First-principles data

crystal; symmetry; functional; G_H [GPa]; E_Hill [GPa]; second-order elastic constant C11 [GPa]; second-order elastic constant C12 [GPa]; second-order elastic constant C13 [GPa]; second-order elastic constant C33 [GPa]
AgTiZr2; No. 131; PET-MAD-S 1.6 (machine-learned potential); 39.81; 105.7; 177.8; 62.06; 66.35; 172.4